Calculations on monoclinic As5Si7 in P2/m with DFT (r2SCAN) yield a density of 3.17 g cm⁻³, a formation energy with respect to competing phases of 24 meV/atom and an atomization energy per atom of 4.00 eV per atom.